HSE06 gives PdAgSn6 (R-3) a ΔEf of -0.03 eV/atom.
PBEsol gives tetragonal Ba2Mo2PO5 (P4/mmm) a ΔEf of -2.04 eV/atom.
PBEsol predicts that tetragonal Cr2Ir2Co2GaSi (P-4m2) has a ΔEf of -0.27 eV/atom.
SevenNet-l3i5 (machine-learned potential) predicts that hexagonal GdZnGa (P63/mmc) has a ΔEf of -0.57 eV/atom.